| Compound | Symmetry | Method | Remark | Lowest zone-centre optic mode frequency (negative when imaginary) [1/cm] |
|---|---|---|---|---|
| SrCaO4 | C2/m | DFT (PBEsol) | - | 81.02 |
| Cu4Zn5 | I4/mmm | SevenNet-l3i5 (machine-learned potential) | doubtful: it relaxed to a cell whose proportions differ from the given one's by over 8% | 99.47 |
| hexagonal WNi2 | P6/mmm | BEEF-vdW | - | 88.78 |
| Mg2Y3 | P4/mmm | DFT (PBEsol) | - | 50.66 |
| orthorhombic W5Ag3 | Immm | DFT (PBEsol) | - | 41.01 |
| cubic W3Cr | Fm-3m | SevenNet-l3i5 (machine-learned potential) | - | 77.83 |
| CoCuO3 | R-3 | DFT (PBEsol) | - | 159.2 |
| trigonal TaNbCN | P3m1 | MACE-MPA-0 (machine-learned potential) | - | 130.5 |
| monoclinic Ti6C3N2 | C2/m | PET-OMat-S (machine-learned potential) | - | 246.6 |
| rhombohedral MnFeNi2 | R3m | DFT (PBEsol) | doubtful | 114.1 |
| monoclinic Mn2Fe | C2/m | MEAM (force field) | - | 100.2 |
| hexagonal Nb2CoAl3 | P6_3/mmc | DFT (PBEsol) | - | 100.0 |
| cubic HfMnIrRh | F-43m | MACE-MPA-0 (machine-learned potential) | - | 141.1 |
| Sr2Mg6Zn3 | P-62m | MACE-MPA-0 (machine-learned potential) | - | 68.40 |
| tetragonal Mg4AgIn5 | P4/mmm | PET-MAD-S 1.6 (machine-learned potential) | - | 20.41 |
| monoclinic Pd3AsSe | C2/m | DFT (PBEsol) | - | 46.13 |